{"compound": "a-Sc0.9Ga0.1O1.5/4H-SiC heterojunction", "method": "r²SCAN with hybrid band edges", "remark": "a learned potential made the glass; this method failed a lab check: barrier for electrons", "electron barrier height [eV]": 0.682}
{"compound": "6H-SiC(000-1) with an Au5Sn overlayer", "method": "r²SCAN with HSE06 band edges", "remark": "this method failed its lab check", "Schottky barrier to the conduction band [eV]": 0.90, "Schottky barrier to the valence band [eV]": 2.01}
{"compound": "Sn(101)/trigonal La2O3(0001)", "method": "r²SCAN+rVV10 with HSE06 band edges", "remark": "this method failed a lab check: a barrier's change between two metals on one substrate", "Schottky barrier to the conduction band [eV]": 1.91, "Schottky barrier to the valence band [eV]": 3.36}
{"compound": "In(101)/Sn-terminated orthorhombic perovskite-structured CaSnO3(010)", "method": "r²SCAN+rVV10 with HSE06 band edges", "Schottky barrier to the conduction band [eV]": 1.07}
{"compound": "CrP2 on AlAs(110)", "method": "r²SCAN with HSE06 band edges", "remark": "this method failed its lab check", "Schottky barrier to the conduction band [eV]": 0.72, "Schottky barrier to the valence band [eV]": 1.28}
{"compound": "SiGe(110) with a Mo overlayer", "method": "r²SCAN with HSE06 band edges", "Schottky barrier to the conduction band [eV]": 0.72, "Schottky barrier to the valence band [eV]": 0.32}
{"compound": "Al on Si(111)", "method": "r²SCAN with HSE06 band edges", "Schottky barrier to the conduction band [eV]": 0.52, "Schottky barrier to the valence band [eV]": 0.60, "experimental value": "Al on Si: Schottky barrier for electrons = 0.69 eV (lightly doped n-type, diode saturation current), Schottky barrier for holes = 0.58 eV (p-type, etched surface)"}
{"compound": "Ni3Sn4(100)/InPO4(001)", "method": "r²SCAN+rVV10 with HSE06 band edges", "remark": "this method failed a lab check: a barrier's change between two metals on one substrate", "Schottky barrier to the conduction band [eV]": 2.54, "Schottky barrier to the valence band [eV]": 1.98}
{"compound": "Ca(111) on Li2SiO3(100) (lithium metasilicate structure)", "method": "r²SCAN+rVV10 with HSE06 band edges", "Schottky barrier to the conduction band [eV]": 1.30}
{"compound": "PrH2(111)/MgF2(110)", "method": "r²SCAN+rVV10 with HSE06 band edges", "remark": "this method failed a lab check: a barrier's change between two metals on one substrate; 4f levels left out", "Schottky barrier to the conduction band [eV]": 1.93, "Schottky barrier to the valence band [eV]": 7.70}
{"compound": "ScAl3(110)/MgAl2O4(110)", "method": "r²SCAN+rVV10 with HSE06 band edges", "remark": "this method failed a lab check: a barrier's change between two metals on one substrate", "Schottky barrier to the conduction band [eV]": 2.82, "Schottky barrier to the valence band [eV]": 4.45}
{"compound": "Si(100) with a La5Si3 overlayer, with segregated N", "method": "r²SCAN with HSE06 band edges", "remark": "this method failed its lab check", "Schottky barrier to the conduction band [eV]": 0.32, "Schottky barrier to the valence band [eV]": 0.80}